First-principles data

PbSCl (C2/m) | DFT (r2SCAN) | r2SCAN gap without the coupling 1.69 eV
C₂₆H₄₀FeN₂O₂ (P1̄) | DFT (r2SCAN) | r2SCAN gap without the coupling 3.17 eV